Relaxed structures from a DFT study of the etch step (*O)3Si(OH) + HF(g) + HF(g) → (*O)3SiF + HF(g) + H2O(g) (HF replacing OH, with a second HF as the proton's relay) on amorphous SiO2 with 4.1 OH per nm²

They can include metastable forms and reference structures, such as a clean host or a free molecule. Learned potentials proposed many of the starting structures, and made any amorphous part.

A slab (H12O60Si29), relaxed in r2SCAN+rVV10 with the first 34 atoms held:
101
Lattice="12.0481 0 0 -0.1842 12.0409 0 0 0 25" pbc="T T F"
H 6.495 8.504 6
H 1.397 2.37 6.221
H 5.891 4.253 6.189
H 11.44 11.547 6.235
O 0.269 11.591 6.618
O 0.771 2.226 6.933
O 8.161 3.645 7.092
H 10.633 4.226 7.212
Si 6.606 3.958 7.436
Si 6.571 8.685 7.449
Si 0.771 0.764 7.654
O 7.192 10.182 7.744
H 2.94 4.14 7.884
Si 9.444 3.98 8.027
O 5.941 2.668 8.148
O 7.549 7.546 8.092
O 5.076 8.57 8.086
O 2.237 0.405 8.21
O 6.488 5.182 8.481
O 9.145 0.083 8.704
O 11.695 0.874 8.784
O 9.067 5.368 8.81
O 3.884 10.753 8.875
O 9.703 2.679 8.951
Si 7.654 6.183 8.968
Si 7.948 10.878 9.001
Si 3.326 0.06 9.347
Si 10.2 1.178 9.301
Si 4.285 9.267 9.312
O 8.806 9.659 9.647
O 2.968 8.441 9.835
O 6.863 11.426 10.101
O 5.329 9.28 10.562
O 2.308 11.819 10.685
Si 3.017 4.295 9.329
O 3.017 5.892 9.454
O 4.471 1.165 9.66
Si 5.367 2.514 9.67
O 4.386 3.747 9.988
O 1.81 3.596 10.158
O 7.321 6.419 10.536
Si 2.854 7.018 10.568
O 6.53 2.623 10.809
O 10.351 1.094 10.902
Si 9.196 9.473 11.216
O 1.409 6.78 11.271
O 11.73 3.275 11.548
O 10.681 9.997 11.504
O 4.136 7.026 11.574
Si 1.298 3.308 11.669
O 9 7.96 11.715
Si 7.106 11.491 11.705
O 9.043 3.18 11.777
Si 10.453 2.362 11.913
Si 4.96 8.4 11.91
O 7.965 0.862 12.035
Si 7.609 2.435 12.011
Si 7.655 7.082 11.966
Si 2.011 0.279 12.143
O 8.178 10.361 12.104
O 1.948 1.913 12.218
O 0.335 11.78 12.374
O 6.407 7.998 12.49
O 1.688 4.568 12.651
Si 1.178 6.119 12.738
O 5.862 11.323 12.724
O 3.964 9.254 12.846
Si 11.426 10.574 12.816
O 7.939 6.051 13.17
O 11.712 6.14 13.34
O 2.765 11.619 13.268
O 10.728 1.828 13.404
O 0.224 9.311 13.368
O 7.13 2.759 13.522
O 1.963 7.17 13.71
O 10.369 11.225 13.886
Si 3.369 10.272 13.956
Si 1.172 8.449 14.367
Si 5.95 11.278 14.377
Si 10.299 0.703 14.474
H 8.011 10.409 14.476
Si 8.234 6.46 14.73
O 8.74 0.932 14.807
Si 11.195 6.599 14.831
O 9.703 7.18 14.758
O 6.221 0.729 14.948
Si 7.38 1.851 14.874
O 2.282 9.493 14.883
O 7.136 10.265 14.855
O 4.574 10.669 14.937
H 7.026 8.34 15.131
O 7.11 7.404 15.367
O 0.153 7.745 15.422
O 8.34 5.109 15.631
O 11.243 0.96 15.764
O 11.109 5.306 15.824
H 11.84 4.689 15.898
H 9.247 4.923 15.925
H 7.533 3.698 16.069
O 7.314 2.753 16.185
H 11.03 0.526 16.591
